gas-phase reaction AlMe2(NEtMe) → AlHMe2 + MeN=CHMe
functional: ωB97M-V//PBE0-D3(BJ)
remark: not checked against measurements; the saddle lies below the separated products
activation enthalpy at 298 K (one step): 145.8 kJ/mol
Gibbs energy of activation at 298 K and 1 bar (one step): 150 kJ/mol
Gibbs energy of activation at 500 K and 1 bar (one step): 151 kJ/mol
Gibbs energy of activation at 700 K and 1 bar (one step): 152 kJ/mol

the gas-phase reaction Si(NMe2)4 → SiH(NMe2)3 + MeN=CH2
functional: PBE0-D3(BJ)
remark: not checked against measurements
activation enthalpy at 298 K (one step): 324.2 kJ/mol
activation entropy at 298 K and 1 bar (one step): -6 J/(mol K)

formation of SiCl3 and CH3Cl from SiCl4 and CH3 via gas-phase abstraction
functional: PW6B95-D3(BJ)//ωB97X-D3(BJ)
remark: the same calculation in ωB97M-V missed its lab check on activation energies
activation enthalpy at 298 K (from separated reactants, doublet path): 113.0 kJ/mol

gas-phase ligand exchange Ir(acac)(CO)2 + Al(C2H5)3 → Ir(C2H5)(CO)2 + Al(C2H5)2(acac), acac: acetylacetonate
functional: PW6B95-D3(BJ)//ωB97X-D3(BJ)
remark: not checked against measurements
activation enthalpy at 298 K (from separated reactants, singlet path): -15.1 kJ/mol

gas-phase reaction Ti(NEt2)4 + H2O → Ti(NEt2)3(OH) + HNEt2
functional: r2SCAN-D4//PBE0-D3(BJ)
remark: not checked against measurements; the barrier from the reactants' complex may be much higher
activation enthalpy at 298 K (one step, from separated reactants): -7.6 kJ/mol

the gas-phase reaction AlMe2(NHiPr) → AlMe2(NH2) + propene
functional: ωB97M-V//PBE0-D3(BJ)
remark: not checked against measurements
activation enthalpy at 298 K (one step): 300.2 kJ/mol
Gibbs energy of activation at 298 K and 1 bar (one step): 302 kJ/mol
Gibbs energy of activation at 500 K and 1 bar (one step): 302 kJ/mol
Gibbs energy of activation at 700 K and 1 bar (one step): 302 kJ/mol

gas-phase reaction Hf(NHtBu)(OMe)3 → Hf(NH2)(OMe)3 + Me2C=CH2
functional: PBE0-D3(BJ)
remark: not checked against measurements
activation enthalpy at 298 K (one step): 282.3 kJ/mol
activation entropy at 298 K and 1 bar (one step): 2 J/(mol K)

gas-phase silylation Ni(acac)2 + Si2H6 → Ni(SiH3)(acac) + SiH3OC(CH3)(CHC(CH3)(O)), acac: acetylacetonate
functional: ωB97M-V//ωB97X-D3(BJ)
remark: not checked against measurements; the saddle lies below the separated products; a ground state's spin is unsure
activation enthalpy at 298 K (from separated reactants, triplet path): 80.3 kJ/mol

gas-phase reaction GeH3(OMe) → GeH2 + MeOH
functional: ωB97M(2)//PBE0-D3(BJ)
remark: not checked against measurements
activation enthalpy at 298 K (one step): 237.4 kJ/mol

gas-phase reaction Hf(CH3O)(MeCp)2(CH3) → Hf(cyclo[C(CH2)CHCHCHCH])(MeCp)(CH3) + CH3OH
functional: RPBE//PBE0-D3(BJ)
remark: the same calculation in ωB97M-V missed its lab check on main-group barriers
activation enthalpy at 298 K (one step): 194.1 kJ/mol

gas-phase reaction ZrCl3(NHtBu) → ZrCl3(NH2) + Me2C=CH2
functional: CCSD(T)//PBE0-D3(BJ)
remark: not checked against measurements
activation enthalpy at 298 K (one step): 265.6 kJ/mol

gas-phase reaction BH2(nPr) → BH + C3H8
functional: ωB97M-V//PBE0-D3(BJ)
remark: not checked against measurements
activation enthalpy at 298 K (one step): 392.1 kJ/mol
Gibbs energy of activation at 298 K and 1 bar (one step): 391 kJ/mol
Gibbs energy of activation at 500 K and 1 bar (one step): 392 kJ/mol
Gibbs energy of activation at 700 K and 1 bar (one step): 392 kJ/mol

the gas-phase reaction SiH(NMe2)3 → Si(NMe2)2 + HNMe2
functional: PBE0-D3(BJ)
remark: not checked against measurements
activation enthalpy at 298 K (one step): 283.0 kJ/mol
activation entropy at 298 K and 1 bar (one step): 6 J/(mol K)

the gas-phase reaction TeEt2 + H2O → TeEt(OH) + C2H6
functional: PBE0-D3(BJ)
remark: not checked against measurements; the barrier from the reactants' complex may be much higher
activation enthalpy at 298 K (one step, from separated reactants): 248.4 kJ/mol
activation entropy at 298 K and 1 bar (one step, from separated reactants): -147 J/(mol K)

the gas-phase reaction SbH2(nPr) → SbH + C3H8
functional: r2SCAN-D4//PBE0-D3(BJ)
remark: not checked against measurements; the products need a change of spin
activation enthalpy at 298 K (one step): 170.3 kJ/mol

the gas-phase reaction Mn(EtCp)2 + HF → Mn(EtCp)F + EtCpH
functional: PBE0-D3(BJ)
remark: not checked against measurements; a ground state's spin is unsure; the products need a change of spin; the barrier from the reactants' complex may be much higher
activation enthalpy at 298 K (one step, from separated reactants): 113.4 kJ/mol
activation entropy at 298 K and 1 bar (one step, from separated reactants): -127 J/(mol K)